Computed values

Compound	System	Functional	Lattice parameter along the a axis [Å]	Unit-cell edge length b [Å]	c lattice constant [Å]	Average distance from the dopant site to its 4 nearest neighbors [Å]	Relative change in mean atomic volume [%]
high-temperature BaO3Si	Si-site Ge, dopant: Ge, 25%	HSE06	4.593	5.661	12.65	1.755	1.595